Simulation summary

strontium aluminum niobate (space group I4/m, #87)
functional: PBEsol
volume per atom: 11.7 A^3/atom